{"formula": "SnO(SeO4)", "sg": "No. 15", "xc": "r2SCAN+rVV10", "magnetic moment [μB/atom]": 0.0}
{"formula": "L12 Ni3Sn", "expt.": "Ni3Sn (LT, P63/mmc): formation enthalpy -99.6 kJ/mol (298 K, nominal composition Ni0.74Sn0.26, tin solution calorimetry)", "xc": "DFT-r2SCAN", "ΔH_f [eV/atom]": -0.1}
{"formula": "Lu2PbC", "sg": "No. 194", "xc": "DFT-r2SCAN", "r2SCAN plasma frequency [eV]": 4.58, "line resistivity at 8 nm linewidth and 300 K (square cross-section, r2SCAN) [μΩ cm]": 38.8, "phonon-limited resistivity at 77 K from the Ziman formula (r2SCAN) [μΩ cm]": 8.69, "r2SCAN relative temperature coefficient of the electron-phonon resistivity, d(ln ρ)/dT, at 300 K [% per K]": 0.35, "r2SCAN Drude scattering time τ at 300 K [fs]": 5.9, "resistivity anisotropy ρ_max/ρ_min (r2SCAN)": 14.20}
{"formula": "CaPtSi", "sg": "F-43m", "xc": "DFT-r2SCAN", "magnetic moment [μB/atom]": 0.0}